Computed values

We ran r²SCAN on CaMgZn4Al4Ge4 in P-3m1 and found that its density is 4.36 g/cc, its signed distance to the hull of all other phases (positive above) is 24 meV atom⁻¹, its cohesive energy (E_coh) is 3.03 eV/atom and its N(EF) is 0.11 per eV per atom.
When CaICl in C2/m is calculated with rev-vdW-DF2, the computed VBM–CBM gap is 3.99 eV.
We ran r²SCAN on HfCu3 in Fm-3m and found that its density is 11.03 g/cc, its signed distance to the hull of all other phases (positive above) is 86 meV atom⁻¹, its cohesive energy (E_coh) is 4.60 eV/atom and its N(EF) is 0.58 per eV per atom.
When Te8S in C2 is calculated with r²SCAN, the density is 5.50 g/cc, the signed distance to the hull of all other phases (positive above) is 11 meV atom⁻¹ and the cohesive energy (E_coh) is 2.33 eV/atom.
When CsKAs in R-3m (temperature: 300) is calculated with r²SCAN, the largest principal value of the r2SCAN BTE lattice thermal conductivity tensor at room temperature is 0.49 W/m·K, the r2SCAN-BTE orientationally averaged lattice thermal conductivity at room temperature in the isotopically pure limit is 0.47 W/m·K, the 4ph scattering rate Γ_4ph normalised by the total rate for heat-carrying modes at room temperature (BTE with r2SCAN force constants) is 14.9 %, the mean free path above which phonons carry half of the heat at room temperature (Boltzmann transport, r²SCAN) is 2.6 nm, the aa component of the lattice thermal conductivity tensor at room temperature (BTE with r2SCAN force constants) is 0.49 W/m·K and the b-axis κl at room temperature obtained by solving the BTE with the r²SCAN functional is 0.49 W/m·K.
We ran r²SCAN on Zr3TiNi2 in Fd-3m and found that its atomic volume is 17.4 Å3/atom.
When NiAs-type ScTe is calculated with r2SCAN+rVV10, from the Fermi surface, the direction-averaged plasma frequency is 3.21 eV.
We ran r²SCAN on the (311) surface of TmMgS2 in Fd-3m and found that its surface formation energy is 0.65 J/m².
When Th2P2Te in P-3m1 (temperature: 300, grain: 50) is calculated with Boltzmann equation in PET-MAD, on a structure that the potential relaxed and DFT didn't, the direction-averaged κL for 50 nm grains at room temperature from the phonon BTE with an MLIP is 2.72 W/m·K.
When ordered Ga0.75Al1.25O3 in Cm is calculated with HSE, the formation energy is -2.67 eV/atom.
We ran r2SCAN+rVV10 on the (20-1) surface of Ba2Sr2AsPH2 in P21 and found that its surface formation energy is 0.66 J/m².
When InAs is calculated with HSE06+D3, the computed smallest direct band-gap energy Eg,dir is 0.60 eV, the density is 5.76 g/cc and the signed distance to the hull of all other phases (positive above) is -219 meV atom⁻¹. When InAs (F-43m) is measured, the band gap is 0.35 eV (zincblende, 300 K) and the density is 5.667 g/cm³ (cubic, 300 K).
When PtTaN2 in P63/mmc is calculated with r²SCAN, the computed VBM–CBM gap is 0.00 eV.
When an AlBO3(100) slab in C2/c is calculated with r²SCAN, the surface formation energy is 1.07 J/m².
We ran r2SCAN+rVV10 on GaHf3N2 in P6_3/mmc and found that its width of the hyperbolic energy window is 0.00 eV, its C*ab is 6, its lightness in CIE L*a*b* colour space is 83, its a* (redness/greenness) is -4, its b* is 4 and its lowest principal plasma energy is 3.00 eV.
When MgTaVRhIr2Sb3 in Cm is calculated with r²SCAN, the magnetization M is 0.00 μB/atom.
When orthorhombic Sc2W3O12 is calculated with r²SCAN, the density is 4.43 g/cc, the signed distance to the hull of all other phases (positive above) is -8 meV atom⁻¹ and the cohesive energy (E_coh) is 6.68 eV/atom. When it is measured, the density is 4.49 g/cm³.
When rock-salt ZrN in Fm-3m is calculated with GGA-PBEsol, the formation energy is -1.93 eV/atom. In experiments on it, the formation enthalpy is -365.5 kJ/mol (298 K).
When Nb2VO4 in Cm (double counting: following, bands: r2scan, kelvin: 600, wavelength: 633) is calculated with r2SCAN+DMFT at 600 K with no U on the anions, the Eg (paramagnetic, DMFT optics) is 1.4 eV, the reflectivity at 633 nm (DMFT) is 32 %, the absorption coefficient at a wavelength of 633 nm from dynamical mean-field theory is 12.6 per μm, the DMFT absorption onset (α = 5 μm⁻¹) in the insulating state is 1.6 eV and the DMFT solar absorptance of an insulating film 200 nm thick is 57 %.
We ran GGA-PBEsol on Li2Y6N7 in R-3m and found that its density is 5.36 g/cc, its signed distance to the hull of all other phases (positive above) is 50 meV atom⁻¹ and its N(EF) is 0.52 per eV per atom.
When Ho2BeAl2B7 in Amm2 is calculated with r²SCAN, the formation energy is -0.49 eV/atom.
We ran r2SCAN+rVV10 on an Ag3Br(001) slab in Pmma and found that its surface formation energy is 0.16 J/m².
When SrNi6Al6TiO18 in R-3 is calculated with r2SCAN+U, the shear modulus G is 118 GPa and the Young's modulus is 294 GPa.
When Ta5Se8 in Pmma is calculated with r2SCAN+rVV10, the shear modulus G is 61 GPa and the Young's modulus is 150 GPa.
We ran HSE on Ge2SiN4 in P21/m (temperature: 300) and found that its HSE06 lattice thermal conductivity κ_lat in the c direction at room temperature from the phonon Boltzmann equation is 58.64 W/m·K.
We ran r2SCAN+rVV10 on MgSi(BO3)2 in R-3 and found that its shear modulus G is 123 GPa and its Young's modulus is 302 GPa.
When PtAuTe4 in P-3m1 is calculated with r2SCAN+rVV10, the density is 9.85 g/cc, the signed distance to the hull of all other phases (positive above) is 17 meV atom⁻¹, the cohesive energy (E_coh) is 3.56 eV/atom and the N(EF) is 0.52 per eV per atom.
We ran r2SCAN, Reuss's bound at 300 K on YMnAsO6 in P312 and found that its bulk modulus (Reuss bound) at room temperature calculated with r²SCAN is 171.5 GPa.
We ran r2SCAN+rVV10 on NaBaHgBi in F-43m and found that its bulk elastic modulus is 28 GPa.
When the (110) surface of PbO2 in I4/m is calculated with r²SCAN, the surface formation energy is 0.45 J/m².
When Zn5Ga6O14 in P-1 is calculated with r²SCAN, the atomic volume is 10.2 Å3/atom.
When LaPb3O in P4/nmm is calculated with r²SCAN, the shear modulus G is 21 GPa and the Young's modulus is 54 GPa.